Simulation summary

HISS+SOC predicts that a sheet of WReS3Se (Cm) (1 layer) has a D(E) averaged from about 0.2 eV below to about 0.2 eV above EF of 0.382 states/eV per atom. PBEsol predicts that the (0 1 0) face of CaGa₂Ge₂Sr₂ (Immm, no. 71) (9.2 Å film) has a workfunction of 3.3 eV. DD-r2SCANH predicts that a neutral F vacancy defect (VF) in AgCsF₆Zr (P312, no. 149) (54-atom cell) (remark: doubtful) has a calculated largest energy gap near the Fermi level of 4.572 eV. PBEsol gives a (11-20) film of AlGa₂Ni₂ (about 8 Å thick (on the ordered crystal's own axes), with In for the outermost Al) a D(E) averaged from about 0.2 eV below to about 0.2 eV above EF of 0.437 states/eV per atom. r2SCAN+D3(BJ) gives Te replacing Se (TeSe) (6-fold site) in Bi₈Se₃ (C2/m, no. 12) (1 in 9) a substitution energy E_sub of 0.4 eV. r2SCAN gives a neutral Ca vacancy defect (VCa) in Ca₂CuPt₃ (R3̄m, no. 166) (24-atom cell, from the pure elements) a formation energy of 2.2 eV. r2SCAN+SOC gives Lu replacing Y (LuY) in NiRuY₂ (P4/mmm, no. 123) (1 in 16) a substitution energy E_sub of -0.3 eV. PET-OMat-S (machine-learned potential) predicts that Co₄CuNi₂Pt₃ (Cm, no. 8) has an average volume per atom of 13 Å³ per atom. SCAN+rVV10 gives the (001) surface of BaCuBSe3 (C2/m) (14.1 Å film) (remark: doubtful: it includes the strain energy of another functional's geometry) a γ_surf of 0.3 J/m2. N12 predicts that the (1 1 0) face of La₃NOS₂ (C2/m, no. 12) (7.8 Å film) (remark: doubtful: it includes the strain energy of another functional's geometry) has a γ_surf of 0.9 J/m2. SevenNet-l3i5 (machine-learned potential) gives OPt₆S₇ (R32, no. 155) a heat of formation of -0.2 eV/atom. OFR2 gives Au substituting for Ru (site 4 of 6) in MoRu6Co3 (P3m1) (16.7% Au) a D(E) averaged from about 0.4 eV below to about 0.4 eV above EF of 1.038 states/eV per atom, a spin polarization near the Fermi level of -10.01 %, a M_tot per cell of 4.097 μB and a max. atomic spin moment ms of 1.501 μB.